Simulation summary

Ba-Cu-Sn compound BaCu2Sn2 (C2/m), compare: mixture; LDA against the same mixture; energy in LDA above the mixture of its competing phases: 10 meV per atom
CeTh (P4/nmm); r2SCAN; energy of formation: 0.0 eV per atom